First-principles data

transition-state theory on optB88-vdW//r²SCAN+rVV10 (no better than guessing on published processes) gives the initial uptake of MoOCl4 after the inhibitor butanal (100 Pa; a full layer wherever it stays) on adsorbate-free TiN(100) paired with non-crystalline Al₂O₃ bearing 7.2 OH per square nanometre (10 Pa precursor partial pressure) (remark: r2SCAN+rVV10 missed its lab check on sticking probabilities; first steps on ideal surfaces, not a film's selectivity; one patch of a glass that a learned potential made; the limits are for a further step that takes 1 s or no time; the slab has a lower form; this approach missed its lab check on selectivity; uptake on Al2O3 is rough) a lower limit of log10 of the uptake rate on TiN(100) over that on Al2O3 (250 °C) of -11.7, a lower limit of log10 of the uptake rate on TiN(100) over that on Al2O3 (400 °C) of -13.3, a lower limit of log10 of the uptake rate on TiN(100) over that on Al2O3 (550 °C) of -14.3, a upper limit of log10 of the uptake rate on TiN(100) over that on Al2O3 (250 °C) of 0.0, a upper limit of log10 of the uptake rate on TiN(100) over that on Al2O3 (400 °C) of -0.4 and a upper limit of log10 of the uptake rate on TiN(100) over that on Al2O3 (550 °C) of -1.1.